{"formula": "EuGa2Se4", "sg": "Fddd", "xc": "HSE06", "computed energy gap [eV]": 2.29}
{"formula": "bertrandite Be4Si2O9H2", "xc": "revTPSS", "computed energy gap [eV]": 5.98}
{"formula": "Ru4CeSb12", "sg": "#204", "xc": "HSE06, corrected for spin-orbit coupling", "computed energy gap [eV]": 0.00, "experiment": "optical gap 0.05 eV (charge hybridization gap, metallic conduction, low temperature, optical conductivity)"}
{"formula": "KSb5S8", "sg": "#7", "xc": "vdW-DF2", "computed energy gap [eV]": 1.45, "experiment": "optical gap 1.82 eV (crystalline)"}
{"formula": "orthorhombic W3Al2O12", "xc": "SCAN", "computed energy gap [eV]": 5.08}
{"formula": "VInO4", "sg": "#63", "case": "with r2SCAN cell and atomic positions", "xc": "HSE06", "computed energy gap [eV]": 4.71}
{"formula": "YbKSiS4", "sg": "#4", "xc": "vdW-DF-cx", "computed energy gap [eV]": 0.00, "experiment": "YbKSiS4 (monoclinic): band gap 2.34 eV (single crystal)"}
{"formula": "Mg3Sb2", "sg": "#164", "case": "structure relaxed with r2SCAN+rVV10", "xc": "G₀W₀@r2SCAN, plus r2SCAN's shift by spin-orbit coupling", "computed energy gap [eV]": 0.84, "experiment": "band gap 0.82 eV (hexagonal)"}